crystal & case & theory & result \\
\hline
solid Ga2(C8H15N2)2(Et)4 (C8H15N2 has SMILES CCC(C)N=C1CCC[N-]1) & molecular solid in P21/c, primitive cell of 2 formula units, assumed to pack like the corresponding aluminum compound & rev-vdW-DF2 & d_avg(Ga–N) 2.019 angstrom; d_avg(Ga–C) 2.004 angstrom; closest intermolecular H···H contact 2.16 angstrom; shortest intermolecular carbon–hydrogen contact distance 2.81 angstrom; closest intermolecular C···C contact 3.64 angstrom \\
solid Ga2(C8H15N2)2(Me)4 (C8H15N2 has SMILES CC(C)(C)N=C1CCC[N-]1) & molecular solid in P21/c, primitive cell of 4 formula units, assumed to pack like the corresponding aluminum compound & rev-vdW-DF2 & d_avg(Ga–N) 2.015 angstrom; d_avg(Ga–C) 1.995 angstrom; shortest intermolecular carbon–hydrogen contact distance 2.64 angstrom; closest intermolecular H···H contact 2.19 angstrom; closest intermolecular C···C contact 3.55 angstrom \\
solid Ga(hmds)(C7H13N)H2 (C7H13N has SMILES C1CN2CCC1CC2) & molecular solid, P21/c, 4 f.u. per primitive cell & rev-vdW-DF2 & d_avg(Ga–N) 2.025 angstrom; closest intermolecular H···H contact 2.22 angstrom; shortest intermolecular carbon–hydrogen contact distance 2.85 angstrom; shortest intermolecular silicon–hydrogen contact distance 3.35 angstrom; shortest intermolecular gallium–carbon contact distance 4.06 angstrom \\